Calculated properties

glassy Ga10Ge14Si12Se64 (at.%)
functional: r2SCAN with HSE06's shift
remark: a learned potential made the glass
refractive index (1550 nm): 2.336

glassy Ge26As17Sb13Se44 (at.%)
functional: r2SCAN+rVV10
remark: a learned potential made the glass
mass density: 4.799 g cm⁻³
tensile modulus: 24.6 GPa
average coordination number: 2.84
mean bond length: 2.498 Å
formation energy per atom (E_form): -0.0957 eV/atom

glassy (Nb2O5)0.53(Al2O3)0.47
functional: r2SCAN+rVV10
remark: a learned potential made the glass
mass density: 4.046 g cm⁻³
tensile modulus: 101 GPa
mean cation coordination number: 5.16
mean bond length: 1.900 Å
formation energy per atom (E_form): -2.99 eV/atom

glassy Si0.65Al0.29Y0.06O1.238N0.391
functional: r2SCAN
remark: a learned potential made the glass
formation energy per atom (ΔE_f): -2.498 eV/atom